DFT results

At the r2SCAN+rVV10 level, P-421c Pd4Se(100) on P63/mmc Zr3Al3C5(0001) shows a work per unit area to separate the interface into two free surfaces of 3.92 J/m^2, a minimum interfacial distance of 2.31 Å and a work function of Pd4Se minus that of Zr3Al3C5 of 1.94 eV. At the r2SCAN meta-GGA level, a TiIr3 contact on Si(110) shows an interfacial energy σ of 0.08 J/m^2. At the r2SCAN+rVV10 with HSE06 band edges level, the trigonal V6C5(0001)/zinc-blende ZnTe(111)B interface (remark: this method failed a lab check: a barrier's change between two metals on one substrate) shows an n-type Schottky barrier of 0.83 eV and a p-type Schottky barrier of 1.21 eV. At the r2SCAN meta-GGA level, N-for-C substitution at the interface of an Ti(0001) film on 4H-SiC(0001) (sheet concentration of 3.05×10¹⁴ atoms/cm²) (remark: the cell has a built-in field; an idealized interface; this method failed its lab check on Si and Ge) shows a Schottky barrier height for electrons, φBn of 0.55 eV and a Schottky barrier height for holes of 2.05 eV. According to HSE06 + spin-orbit coupling, the InP0.25As0.75/InAs heterojunction, strained to InAs (001) has a conduction band step from InP0.25As0.75 to InAs of -0.113 eV, a valence band step from InAs to InP0.25As0.75 of -0.058 eV, a calculated Eg(InAs0.75P0.25) of 0.471 eV and a calculated Eg(InAs) of 0.300 eV. According to r2SCAN+rVV10, cubic GaSb(111)A/hexagonal WSe2(0001) has a work per unit area to separate the interface into two free surfaces of 0.33 J/m^2, a minimum interfacial distance of 3.46 Å and an interface dipole potential step ΔV of 0.13 eV. According to r2SCAN+rVV10, fcc Rh(111)/hexagonal CaAgP(10-10) has a minimum interfacial distance of 2.24 Å and an interface dipole potential step ΔV of 1.67 eV. According to r2SCAN+rVV10, monoclinic InTaO4(010)/orthorhombic ScAlN2(010) [wurtzite (10-10)] has a work per unit area to separate the interface into two free surfaces of 2.19 J/m^2, a minimum interfacial distance of 2.10 Å and an interface dipole potential step ΔV of 1.02 eV. At the HSE06 hybrid DFT level, I-42d CuInTe2(110) on I-42d AgAlTe2(110) (remark: not checked against measurements) shows a valence band step from AgAlTe2 to CuInTe2 of 0.45 eV and a conduction band step from AgAlTe2 to CuInTe2 of -0.68 eV. At the r2SCAN+rVV10 level, cubic CdSe(110)/hexagonal CrSi2(10-10) shows a minimum interfacial distance of 2.37 Å. According to dielectric-dependent PBE0, a film of amorphous Mg0.9Er0.1O1.05 on Si (remark: a learned potential made the glass; this method failed its lab check; 4f levels left out) has a calculated insulator bandgap Eg of 5.728 eV. According to r2SCAN meta-GGA, a W contact on ZnTe(110) has an interfacial energy σ of 2.29 J/m^2. At the a dielectric-dependent hybrid + spin-orbit coupling level, the AgSb0.25Ta0.75O3/Na0.5K0.5NbO3 heterojunction, strained to Na0.5K0.5NbO3 (001) (remark: this method failed a lab check: barrier for electrons) shows a conduction band step from AgSb0.25Ta0.75O3 to Na0.5K0.5NbO3 of -0.769 eV. According to r2SCAN+rVV10, pyrite-type CuS2(100)/orthorhombic perovskite SrRuO3(010) has a work per unit area to separate the interface into two free surfaces of 1.76 J/m^2, a minimum interfacial distance of 2.26 Å and a work function of CuS2 minus that of SrRuO3 of 0.40 eV. According to r2SCAN+rVV10 with HSE06 band edges, Mo(110) on top of MgSiN2(100) has an n-type Schottky barrier of 2.84 eV. According to r2SCAN+rVV10, In(101) on top of Ca-terminated CaZrO3(010) (remark: this method failed a lab check: a work of adhesion's change between two substrates) has a reversible work per unit area to separate the interface into two free surfaces of 0.74 J/m^2, a work of adhesion (capped at twice the metal surface energy) of 0.74 J/m^2 and a Young contact angle θY of 65 degrees. At the r2SCAN+rVV10 level, bcc K(110)/mullite-type Bi2Al4O9(001) shows a minimum interfacial distance of 2.51 Å and an interface dipole potential step ΔV of -1.12 eV. At the r2SCAN with HSE06 band edges level, TiH2 on Si(001) (remark: this method failed its lab check) shows an n-type Schottky barrier of 0.28 eV and a p-type Schottky barrier of 0.84 eV. At the r2SCAN+rVV10 with HSE06 band edges level, a trigonal Ge2Sb2Te5(0001)/half-Heusler VFeSb(110) heterostructure shows a valence band step from VFeSb to Ge2Sb2Te5 of 0.52 eV and a conduction band step from VFeSb to Ge2Sb2Te5 of -0.59 eV. According to r2SCAN meta-GGA, a film of amorphous Hf0.4Ti0.6O2 on GaN (remark: a learned potential made the glass) has a gate dielectric density of 5.607 g/cm^3 and an insulator ε∞ of 4.509. According to r2SCAN+rVV10 with HSE06 band edges, a tetragonal BaTiO3(100)/PbFCl-type BaHBr(001) heterostructure has a valence band step from BaHBr to BaTiO3 of -1.19 eV and a conduction band step from BaHBr to BaTiO3 of -1.98 eV. At the r2SCAN+rVV10 with HSE06 band edges level, P42/nmc Nb4O5(201) on R-3m Th3N4(0001) (remark: this method failed a lab check: a barrier's change between two metals on one substrate) shows an n-type Schottky barrier of 0.61 eV and a p-type Schottky barrier of 1.63 eV. According to r2SCAN+rVV10, cubic Mo3Ga(111)/rhombohedral SrSn2As2(0001) has a work per unit area to separate the interface into two free surfaces of 2.18 J/m^2, a minimum interfacial distance of 2.71 Å and a work function of Mo3Ga minus that of SrSn2As2 of 0.30 eV. At the r2SCAN meta-GGA level, a Ta2B contact on β-Ga2O3(-201) shows an interfacial energy σ of -0.16 J/m^2. At the r2SCAN+rVV10 level, Pnma MoGe2(101) on Pm-3m YZn(100) shows a work per unit area to separate the interface into two free surfaces of 3.11 J/m^2, a minimum interfacial distance of 2.86 Å and a work function of MoGe2 minus that of YZn of 1.46 eV. At the r2SCAN+rVV10 level, R-3c Zr3O(0001) on C2/c Ta2O5(100) (remark: this method failed a lab check: work of separation) shows a work per unit area to separate the interface into two free surfaces of 3.10 J/m^2. At the r2SCAN with HSE06 band edges level, a TaPd2 contact on GaN(10-10) (remark: this method failed its lab check) shows an n-type Schottky barrier of 0.88 eV and a p-type Schottky barrier of 2.28 eV. At the r2SCAN with HSE06 band edges level, an IrSi contact on 4H-SiC(0001) (remark: this method failed its lab check) shows an n-type Schottky barrier of 2.02 eV and a p-type Schottky barrier of 1.12 eV. At the r2SCAN with HSE06 band edges level, a NiZn contact on ZnO(10-10) (remark: this method failed its lab check) shows an n-type Schottky barrier of 0.09 eV and a p-type Schottky barrier of 2.41 eV. At the r2SCAN+rVV10 level, Pt(111) on top of NaTaO3(120) (remark: this method failed a lab check: a work of adhesion's change between two substrates) shows a reversible work per unit area to separate the interface into two free surfaces of 0.88 J/m^2, a work of adhesion (capped at twice the metal surface energy) of 0.88 J/m^2 and a Young contact angle θY of 125 degrees. According to r2SCAN with HSE06 band edges, a RuB2 contact on Ga2AsSb(001) (remark: this method failed its lab check) has an n-type Schottky barrier of 0.11 eV and a p-type Schottky barrier of 0.30 eV. According to r2SCAN+rVV10, La(111) on top of LaOBr(001) (remark: this method failed a lab check: a work of adhesion's change between two substrates) has a reversible work per unit area to separate the interface into two free surfaces of 0.57 J/m^2, a work of adhesion (capped at twice the metal surface energy) of 0.57 J/m^2 and a Young contact angle θY of 109 degrees.